First-principles data

r2SCAN predicts that AuGa8 (No. 139) has an average Bader volume per Au atom of 22.1 Å3 and an average Bader volume per Ga atom of 17.1 Å3.